With GGA-PBE, we obtain for orthorhombic ClH₂LiO (Cmcm) (under biaxial strain of +0.75% in the (100) plane) a longest distance from Li to its first shell of neighbours of 2.075 Å and a strain normal to the (100) plane of -0.463 %.
With GGA-PBEsol, we obtain for orthorhombic Cs₂LiO₄V (Cmc2₁) (under biaxial strain of +2% in the (001) plane) a longest distance from Li to its first shell of neighbours of 2.074 Å and a strain normal to the (001) plane of -1.010 %.
Calculations on LiAlNb2O6 (Pmm2) with r²SCAN yield a longest distance from Li to its first shell of neighbours of 2.261 Å.
With GGA-PBEsol, we obtain for LiNbO3 (Pna21) a longest distance from Li to its first shell of neighbours of 2.464 Å.
Calculations on Li2TaNbO6 (C2) (+1.2% uniaxial strain along [010]) with GGA-PBEsol yield a longest distance from Li to its first shell of neighbours of 2.074 Å and a mean transverse strain of -0.110 %.
Calculations on monoclinic LiO₈Sb₃ (P2₁/c) (pressure: 9 GPa) with GGA-PBEsol yield a longest distance from Li to its first shell of neighbours of 2.058 Å and a change in volume of -5.476 %.
With GGA-PBEsol, we obtain for NaLiGa2Se4 (C2221) a longest distance from Li to its first shell of neighbours of 2.645 Å.
With r²SCAN, we obtain for Li5PS4Cl2 (Amm2) (+0.75% uniaxial strain along [010]) a longest distance from Li to its first shell of neighbours of 2.703 Å.
With GGA-PBE, we obtain for LiAgClBr (P4/mmm) (-1.2% biaxial strain in the (100) plane) (remark: doubtful) a longest distance from Li to its first shell of neighbours of 2.800 Å.
Calculations on orthorhombic LiNa₃S₄Zn₂ (Imm2) (+2.4% [100] uniaxial strain) with r²SCAN yield a longest distance from Li to its first shell of neighbours of 2.357 Å.
Calculations on monoclinic As₂LiO₇Sc (C2) (-2.4% [100] uniaxial strain) with GGA-PBEsol yield a longest distance from Li to its first shell of neighbours of 2.166 Å and a mean transverse strain of 0.614 %.
With GGA-PBEsol, we obtain for monoclinic FeLi₂O₃ (C2/m) (under biaxial strain of -1% in the (001) plane) a longest distance from Li to its first shell of neighbours of 2.119 Å and a strain normal to the (001) plane of 0.523 %.
Calculations on monoclinic CoLi₂O₄Rh (C2/m) (under biaxial strain of -1.5% in the (100) plane) with GGA-PBE yield a longest distance from Li to its first shell of neighbours of 2.244 Å and a strain normal to the (100) plane of 1.068 %.
Calculations on orthorhombic CaLiN (Pnma) (under biaxial strain of +1% in the (001) plane) with GGA-PBEsol yield a longest distance from Li to its first shell of neighbours of 2.162 Å and a strain normal to the (001) plane of -0.720 %.
With GGA-PBEsol, we obtain for monoclinic GeLi₄MgO₄ (C2/m) (pressure: 5 GPa) a longest distance from Li to its first shell of neighbours of 2.142 Å and a change in volume of -5.124 %.
Calculations on monoclinic AgFeLiTe₂ (C2/m) (pressure: 1.5 GPa) with GGA-PBEsol (remark: not the ground state) yield a longest distance from Li to its first shell of neighbours of 2.662 Å and a change in volume of -3.648 %.
With r²SCAN, we obtain for orthorhombic LiNaSb₂Se₄ (Pmm2) (-1% [001] uniaxial strain) a longest distance from Li to its first shell of neighbours of 2.858 Å and a mean transverse strain of 0.171 %.
With GGA-PBEsol, we obtain for triphylite (FeLiO₄P) (under biaxial strain of +1% in the (001) plane) a longest distance from Li to its first shell of neighbours of 2.218 Å and a strain normal to the (001) plane of -0.627 %.
With GGA-PBE, we obtain for orthorhombic Li₂O₇P₂Pd (Imma) (+1.5% [100] uniaxial strain) a longest distance from Li to its first shell of neighbours of 2.047 Å and a mean transverse strain of -0.502 %.
With LDA, we obtain for LiAg2 (P2/m) (+0.5% uniaxial strain along [010]) a longest distance from Li to its first shell of neighbours of 3.120 Å and a mean transverse strain of -0.259 %.
With r²SCAN, we obtain for LiBiV4O12 (P-1) (at 10 GPa) a longest distance from Li to its first shell of neighbours of 2.126 Å and a change in volume of -8.961 %.
Calculations on orthorhombic LiN₃Si₂ (Cmc2₁) with LDA yield a longest distance from Li to its first shell of neighbours of 2.163 Å.
With GGA-PBE, we obtain for low-temperature AsLi₃O₄ (under biaxial strain of +1% in the (001) plane) a longest distance from Li to its first shell of neighbours of 2.048 Å and a strain normal to the (001) plane of -0.582 %.
Calculations on triclinic CuLi₂O₈W₂ (P1̄) (-3% [100] uniaxial strain) with GGA-PBE yield a longest distance from Li to its first shell of neighbours of 2.225 Å and a mean transverse strain of 0.457 %.
With GGA-PBEsol, we obtain for LiAgH2O2 (Pma2) a longest distance from Li to its first shell of neighbours of 1.949 Å.
With GGA-PBE, we obtain for orthorhombic AgLiNbZr (Pmm2) (under biaxial strain of +2% in the (100) plane) a longest distance from Li to its first shell of neighbours of 3.292 Å and a strain normal to the (100) plane of -1.146 %.
Calculations on KLiH2Te2 (Pm) (-1.6% uniaxial strain along [001]) with GGA-PBE yield a longest distance from Li to its first shell of neighbours of 2.471 Å and a mean transverse strain of 0.335 %.
Calculations on monoclinic Bi₂LiNbO₆ (Pm) (under biaxial strain of +1% in the (010) plane) with GGA-PBEsol yield a longest distance from Li to its first shell of neighbours of 2.146 Å and a strain normal to the (010) plane of -0.810 %.
With GGA-PBEsol, we obtain for orthorhombic LiO₆RbTa₂ (Pmm2) a longest distance from Li to its first shell of neighbours of 2.085 Å.
Calculations on β-Li₃O₄P (Pmn2₁) with GGA-PBE yield a longest distance from Li to its first shell of neighbours of 2.037 Å.
With GGA-PBEsol, we obtain for monoclinic Cl₃Li₂N₃NaSc₃ (Cm) (under biaxial strain of -1.2% in the (010) plane) a longest distance from Li to its first shell of neighbours of 2.267 Å and a strain normal to the (010) plane of 0.544 %.
With GGA-PBEsol, we obtain for Li4AlTaO6 (Amm2) (-3% biaxial strain in the (100) plane) a longest distance from Li to its first shell of neighbours of 2.079 Å and a strain normal to the (100) plane of 1.755 %.